Calculated properties

| crystal | method | remark | base-10 logarithm of the forward reaction rate constant in s⁻¹ at 200 °C | base-10 logarithm of the forward reaction rate constant in s⁻¹ at 300 °C | base-10 logarithm of the forward reaction rate constant in s⁻¹ at 400 °C | log10 of the reverse rate coefficient in s⁻¹ per surface site at 300 °C, for unit coverages of the reacting species |
|---|---|---|---|---|---|---|
| elementary step CNH$_{2}$* + * → CNH* + H* on Ru(10-15) | harmonic transition-state theory on rev-vdW-DF2 | this method missed its lab check on barriers | 6.0 | 7.3 | 8.2 | -0.2 |